| Crystal | Space group | System | Functional | Remark | Result |
|---|---|---|---|---|---|
| Pd6Ga8Al | R-3 | (0001) face, 10.3-Å-thick slab | DFT-r2SCAN | - | mean distance to the closest neighbouring atom 2.533 Å; distance between the top and bottom atomic planes of the slab 8.626 Å; separation of the closest pair of atoms 2.496 Å |
| Ba3As | R-3m | - | DFT-r2SCAN | - | average volume per atom 59 Å³/atom |
| KAgF3 | Pnma | (100) face, 12.3-Å-thick slab | DFT-PBEsol | - | electronic DOS in a window of about ±0.2 eV centered on the Fermi energy 0.235 states/eV per atom |
| NiAgAl3 | P3m1 | neutral point defect V_Ag, supercell of 45 atoms | DFT-r2SCAN | - | electronic DOS in a window of about ±0.4 eV centered on the Fermi energy 0.210 states/eV per atom |
| ZrTaRu | I4mm | - | MACE-MPA-0 (machine-learned potential) | without LO-TO splitting | highest phonon wavenumber at q = 0 (without LO–TO splitting) 215 1/cm |
| Mg2Au3Ag3 | Immm | - | DFT-HSE06 | - | electronic DOS in a window of about ±0.4 eV centered on the Fermi energy 0.241 states/eV per atom |
| IrCu2Al9 | P4/mmm | neutral Al vacancy (site 3 of 4), 48-atom cell | DFT-HSE06 | - | electronic DOS in a window of about ±0.4 eV centered on the Fermi energy 0.284 states/eV per atom |
| AgAl7 | R-3m | point defect In_Al (site 1 of 4), 1-in-28 replacement | vdW-DF2 | doubtful: it includes the strain energy of another functional's geometry | energy of substitution 1.2 eV |
| CaLaPdAu | F-43m | (110) surface, 7.6 Å film | DFT-PBEsol | - | electronic DOS in a window of about ±0.2 eV centered on the Fermi energy 0.745 states/eV per atom |
| BaLa5S8 | I-4 | neutral point defect Ba_La (site 1 of 2), 28-site supercell, all Δμ = 0 relative to the elemental phases | DFT-r2SCAN | - | energy of formation -0.1 eV |
| BaCaBiBr | R-3m | neutral point defect V_Bi, supercell of 32 atoms | r2SCAN+D4 | - | net spin magnetisation per cell 1 μB; largest atomic spin magnetic moment 0.053 μB |
| CrCu8 | I4/mmm | (001) face, 3.6-Å-thick slab | HSEsol | - | calculated energy gap 0.0 eV |
| MgAl2O4 | Cmcm | point defect Ru_Al, 1-in-12 replacement | DFT-r2SCAN | doubtful | calculated widest DOS gap near the Fermi level EF 1.871 eV |
| rutile SnO2 | P42/mnm | Rh substituting for Sn, 1 in 16 | TASK | - | net spin magnetisation per cell 1 μB; largest atomic spin magnetic moment 0.679 μB |
| Nb8Mo | - | (110) film, about 14 Å thick, with Ta for the outermost Nb | DFT-r2SCAN | - | electron work function 4.9 eV |
| Sc4PdNi2Ag | R-3m | neutral point defect Sc_Pd, 32-site supercell, all Δμ = 0 relative to the elemental phases | DFT-PBEsol | - | energy of formation 2.8 eV |
| Pd4Au3Al | I4/mmm | neutral point defect V_Pd, supercell of 32 atoms | r2SCAN+SOC | - | electronic DOS in a window of about ±0.4 eV centered on the Fermi energy 0.304 states/eV per atom |
| Cd4Zn3Se2Te5 | R3m | neutral point defect V_Zn (site 1 of 3), supercell of 42 atoms | DFT-r2SCAN | doubtful | calculated widest DOS gap near the Fermi level EF 0.605 eV |
| La2Rh2Pd | P4/mbm | (101) face, 6.9-Å-thick slab | optB88-vdW | - | calculated energy gap 0.0 eV |
| BaIr2O6 | P-31m | neutral point defect V_O, supercell of 27 atoms | BLYP | - | electronic DOS in a window of about ±0.4 eV centered on the Fermi energy 0.587 states/eV per atom |
| Ga5P4Sb | I-4 | (100) surface, 13.2 Å film | DFT-r2SCAN | - | ionization potential 4.9 eV |
| MnPdNiGa | I-4m2 | (100) surface, 9.5 Å film | MGGAC | - | electron work function 4.4 eV |
| IrCo4Pt | P-3m1 | (11-20) surface, 7.8 Å film | GAM | - | magnetic moment per atom 1.4 μB/atom |
| MgZr2Pt2 | P4/mbm | neutral point defect Pt_Zr, 30-site supercell, all Δμ = 0 relative to the elemental phases | rev-vdW-DF2 | doubtful: it includes the strain energy of another functional's geometry | energy of formation 1.4 eV |
| h-GaTe | - | point defect Bi_Ga, 1-in-16 replacement | rVV10 | - | electronic DOS in a window of about ±0.4 eV centered on the Fermi energy 0.071 states/eV per atom |
| AgAu3Sb4Te4 | Cm | - | DFT-PBEsol | - | incompressibility 44 GPa |
| Mn2Ta2O7 | C2/m | (110) face, 10.5-Å-thick slab | DFT-PBEsol | not the ground state | surface formation energy 0.6 J/m² |
| ordered TiTa2.5Nb0.5 | I4/mmm | neutral point defect Ta_Ti, 32-site supercell, all Δμ = 0 relative to the elemental phases | DFT-HSE06 | doubtful: it includes the strain energy of another functional's geometry | energy of formation -0.3 eV |
| W3Cr | Fm-3m | (110) face, 8.7-Å-thick slab | vdW-DF-cx | doubtful: it includes the strain energy of another functional's geometry | surface formation energy 3.8 J/m² |
| ZrCo5NiSi6 | Cmm2 | - | DFT-PBEsol | - | mean bond length at the Ni site for 10-fold coordination 2.419 Å |
| PtAu | P4/nmm | (001) face, 8.1-Å-thick slab | DFT-PBEsol | - | electronic DOS in a window of about ±0.2 eV centered on the Fermi energy 1.147 states/eV per atom |
| Cs4KCuO2Se | P4/mmm | - | DD-r2SCANH | - | calculated widest DOS gap near the Fermi level EF 3.370 eV; calculated HOMO-LUMO gap 3.370 eV |